Task: estimate the PBEsol+D3 result for BiSbSTe2 (Cm) (-1% uniaxial strain along [010]).
Answer: computed smallest direct gap 0.407 eV